First-principles data

Mg$_{3}$NCl$_{2}$I in Pm was studied in DFT-HSE06, where its calculated direct band gap equals 3.325 eV.